* interstitial F atom beneath the RuAl(100) surface with Al termination, weakest-bound of 7 F_ads per cell (9.8 nm⁻²) taken to its lowest-energy site with depth between 2.15 and 4.3 Å, the rest remaining F_ads: r²SCAN+rVV10 on rescaled rev-vdW-DF2 geometries (remark: the same calculation in rev-vdW-DF2 missed its lab check on pure metals) energy difference ΔE with respect to F at the surface adsorption site 5.12 eV